aqueous cleavage of the Si-O bond of SiF-O at a corner of the prism Si6O9, on the edge between its two triangles, whose other corners bear H (a cluster model of SiO2) by HF2⁻, 3 additional explicit water molecules, 1 M etchant, associative mechanism / PBE0-D3(BJ)/SMD//B3LYP-D4 (remark: this method missed its lab check; in ωB97M-V/SMD it lies below a neighboring minimum, so is no barrier from that side) / TS3 free energy referenced to the free reactants (H transfer, 25 °C) 20.1 kJ/mol
Si-N bond breaking in silicon nitride (modeled by the cluster Si(NH2)3-N(SiH3)2) by an aqueous etchant of HF plus H3PO4, associative reaction path, 1 M etchant as a preformed complex, 3 added explicit waters / LC-ωPBE-D3(BJ)/SMD//B3LYP-D4 (remark: this method missed its lab check) / third transition-state free energy at 25 °C for silicon–oxygen bond formation with hydrogen transfer, referenced to infinitely separated reactants -58.5 kJ/mol / ΔG(INT3, adduct) vs. separated reactants at 25 °C -165.8 kJ/mol
the aqueous cleavage of the Si-N bond of Si(NHSiH3)F2-NHSiH3 (a cluster model of silicon nitride) by OH⁻ with N(CH3)4⁺, 3 further explicit waters, etchant at 1 mol/L, its parts already together, associative path / ωB97M-V/C-PCM//B3LYP-D4 (remark: this method missed its lab check; in ωB97M-V/SMD it lies below a neighboring minimum, so is no barrier from that side) / G_rel of the 3rd TS (Si–N bond scission with H transfer, T = 25 °C, zero at isolated reactants) -14.7 kJ/mol
Si-Si bond cleavage in Si(OH)3-SiF3 (a cluster model of silicon) by HF in aqueous solution, 3 additional explicit water molecules, 1 M etchant, associative mechanism / r²SCAN-D4/SMD//B3LYP-D4 (remark: this method missed its lab check; in ωB97M-V/SMD it lies below a neighboring minimum, so is no barrier from that side) / TS3 free energy referenced to the free reactants (H transfer, 25 °C) -4.4 kJ/mol
In–As bond cleavage in In(OH)2(H2O)-AsH2 (a cluster model of InAs) by HBr in aqueous solution, explicit solvation by 3 extra waters, 1 molar etchant in preassociated form, bond from metal to entering group formed first / ωB97M-V/SMD//B3LYP-D4 (remark: this method missed its lab check; in ωB97M-V/SMD it lies below a neighboring minimum, so is no barrier from that side; includes the metal's uptake of water; the metal may hold too few waters) / free energy of the third transition state (In-As bond breaking) with respect to the isolated reactants at 25 °C -26.4 kJ/mol
OH⁻ etching of the Si-H bond of the SiH(CH3)2-H cluster (model for H-rich SiC or SiCO) in water, 3 additional explicit water molecules, 1 M etchant, associative mechanism / r²SCAN-D4/SMD//B3LYP-D4 (remark: this method missed its lab check; in ωB97M-V/SMD it lies below a neighboring minimum, so is no barrier from that side) / TS3 free energy referenced to the free reactants (H transfer, 25 °C) 22.9 kJ/mol
Si–N bond scission in aqueous Si(CH2SiH3)(OH)2-NHSiH3, a molecular model of SiCN, by H2O with the aid of NH3, 3 additional explicit water molecules, 1 M etchant, associative mechanism / r²SCAN-D4/SMD//B3LYP-D4 (remark: this method missed its lab check; in ωB97M-V/SMD it lies below a neighboring minimum, so is no barrier from that side) / free energy of the third transition state (Si-N bond breaking) with respect to the isolated reactants at 25 °C 31.0 kJ/mol
Ga–As bond cleavage in Ga(OH)2(H2O)-AsH2 (a cluster model of GaAs) by HF in aqueous solution, without additional explicit water molecules, etchant 1 mol L⁻¹, route in which the metal binds the incoming group first / DLPNO-CCSD(T)/CBS//B3LYP-D4 plus ωB97M-V/SMD solvation (remark: this method missed its lab check; in ωB97M-V/SMD it lies below a neighboring minimum, so is no barrier from that side; the vibrations don't confirm a saddle; includes the metal's uptake of water; the metal may hold too few waters) / free energy of the third transition state (Ga-As bond breaking) with respect to the isolated reactants at 25 °C -8.8 kJ/mol
silicon nitride Si-N scission by OH⁻ with N(CH3)4⁺ (aqueous, cluster model Si(NH2)(OH)2-N(SiH3)2), associative reaction path, 1 M etchant as a preformed complex, 3 added explicit waters / LC-ωPBE-D3(BJ)/SMD//B3LYP-D4 (remark: this method missed its lab check; in ωB97M-V/SMD it lies below a neighboring minimum, so is no barrier from that side) / TS3 free energy referenced to the free reactants (H transfer, 25 °C) 3.5 kJ/mol
Nb-N scission by HF2⁻ at an oxidized Nb nitride surface (aqueous, cluster model NbO(OH)2-NHNbO(OH)2), 3 additional explicit water molecules, 1 M etchant, pathway in which the metal first binds the incoming group / LC-ωPBE-D3(BJ)/SMD//B3LYP-D4 (remark: this method missed its lab check; the vibrations don't confirm a saddle; includes the metal's uptake of water; the metal may hold too few waters; forms with a further bridge, which can be much lower, were left out) / free energy of the third transition state (Nb-N bond breaking) with respect to the isolated reactants at 25 °C -95.7 kJ/mol
H3PO4-mediated Si–O bond scission in aqueous SiF3-OTi(OH)3 (a molecular model of titanium silicate), 3 additional explicit water molecules, 1 M etchant, associative mechanism / LC-ωPBE-D3(BJ)/SMD//B3LYP-D4 (remark: this method missed its lab check; the vibrations don't confirm a saddle; includes the metal's uptake of water; the metal may hold too few waters; forms with a further bridge, which can be much lower, were left out) / free energy of the third transition state (Si-O bond breaking) with respect to the isolated reactants at 25 °C 40.8 kJ/mol
Si–Si bond-breaking reaction between HF2⁻ and SiF3-Si(SiH3)(GeH3)2, a cluster model for SiGe, in water, 3 additional explicit water molecules, 1 M etchant, associative mechanism / LC-ωPBE-D3(BJ)/SMD//B3LYP-D4 (remark: this method missed its lab check; the vibrations don't confirm a saddle) / G(TS3) − G(separated reactants), Si–Si breaks, 25 °C 46.1 kJ/mol